Simulation summary

Cs2NiO2 (I4/mmm) by PBEsol -> net spin moment 0.4 Bohr magnetons per atom
Y9V8Fe2Ge10 (Immm, No. 71) by PBE -> net spin moment 0.0 Bohr magnetons per atom
TiPt (Pm-3m, No. 221), at the lattice parameters of HfPt by r2SCAN+rVV10 -> net spin moment 0.5 Bohr magnetons per atom
V4Pb4O13 (P1, No. 1) by r2SCAN -> net spin moment 0.0 Bohr magnetons per atom
PtMn3 (Pm-3m, No. 221) by PW91 (remark: not the ground state) -> net spin moment 0.6 Bohr magnetons per atom
CoCu2Ni (Cmmm) by PBE -> net spin moment 0.5 Bohr magnetons per atom
Ba3FeVO7 (I4mm, No. 107) by PBE+U -> net spin moment 0.0 Bohr magnetons per atom
VPd3 (I4/mmm, No. 139), at the lattice parameters of MnPd3 by PBE -> net spin moment 0.3 Bohr magnetons per atom
Ir2CoAl3 (C2/m, No. 12), uniaxially strained by +2.4% along [010], zero transverse strain by PBE -> net spin moment 0.0 Bohr magnetons per atom
Ti2CoSi (F-43m, No. 216) by PBE -> net spin moment 0.7 Bohr magnetons per atom
La3Co4In4 (C2/m, No. 12) by PBE -> net spin moment 0.0 Bohr magnetons per atom
LaFeNi4 (P-6m2, No. 187), (11-20) plane strained biaxially by +2.4% by PBEsol -> net spin moment 0.6 Bohr magnetons per atom